Calculated properties

According to SOGGA, LaNiSnSi in Cmcm has an average DOS within approximately ±0.2 eV of the Fermi level of 0.420 states/eV per atom.

At the r²SCAN+rVV10 level, PdSiS$_{3}$ in C2/m shows a cell parameter a of 14.01 angstrom, a unit cell dimension b of 3.403 angstrom and a c-axis lattice parameter of 9.093 angstrom.

According to DFT-LDA, CdHgSSe in P3m1 has a bulk modulus B of 63 GPa.

According to HSE, the Ag$_{2}$Cu$_{7}$(110) surface in I4/mmm (slab thickness = 7.7 Å) (remark: doubtful: it includes the strain energy of another functional's geometry) has a surface energy σ of 1.2 J m⁻².

According to optB86b-vdW, SrCuPtGe$_{2}$ in I$\bar{4}$m2 has an average DOS within approximately ±0.2 eV of the Fermi level of 0.487 states/eV per atom.

According to r²SCAN+SOC, the Bi$_{\mathrm{Sb}}$ defect (5-fold site) in La$_{2}$Pd$_{4}$AgSb$_{3}$ in C222 (on 1 of 9 sublattice sites) has an average DOS within approximately ±0.4 eV of the Fermi level of 0.390 states/eV per atom.

At the r²SCAN level, the (101) surface of LaTi2Ga4 in I4/mmm (12.7 Å film) shows a surface energy σ of 1.3 J m⁻².

At the BEEF-vdW level, the Sr$_{\mathrm{Hf}}$ defect in Hf$_{3}$Zn$_{3}$N in Fd$\bar{3}$m (on 1 of 12 sublattice sites) (remark: doubtful: it includes the strain energy of another functional's geometry) shows a substitution energy of 2.2 eV.

At the GGA-PBEsol level, the F$_{\mathrm{N}}$ defect (site 2 of 4) in Zr$_{7}$C$_{3}$N$_{4}$ in Cm (on 1 of 12 sublattice sites) shows an average DOS within approximately ±0.4 eV of the Fermi level of 0.265 states/eV per atom.

At the r²SCAN+rVV10 level, MnGa in R$\bar{3}$m (remark: doubtful: it includes the strain energy of another functional's geometry) shows an E$_{f}$ of -0.2 eV/atom.

At the r²SCAN+rVV10 level, the Sn$_{\mathrm{In}}$ defect (10-fold site) in RhIn$_{5}$ in I4/mcm (on 1 of 20 sublattice sites) shows a substitution energy of 0.2 eV.

According to GGA-PBEsol, a neutral Zn vacancy in La2Pd5Zn2 in P4/mmm (36-atom cell) has an average DOS within approximately ±0.4 eV of the Fermi level of 0.428 states/eV per atom.

At the PET-OMat-S (machine-learned potential) level, the neutral B$_{\mathrm{i}}$ defect in SrZnB$_{2}$O$_{5}$ in C2 (27-site supercell, all Δμ = 0 relative to the elemental phases) shows an energy of formation of 2.6 eV.

At the HSE level, the ordered Ge$_{0.25}$Si$_{0.75}$(100) surface in Pmmn (slab thickness 7.8 Å, H-passivated) shows a centre-to-centre vertical distance between the film's highest and lowest atoms other than hydrogen of 5.821 angstrom and a minimum interatomic distance excluding H atoms of 2.341 angstrom.

At the HSE12 level, the MgPb$_{2}$Se$_{3}$(10$\bar{1}$0) surface in P$\bar{3}$m1 (slab thickness = 3.6 Å) shows a computed E$_{g}$ (direct) of 1.812 eV.

According to PET-MAD-S 1.6 (machine-learned potential), AgZn4 in C2/m has a bulk modulus B of 84 GPa.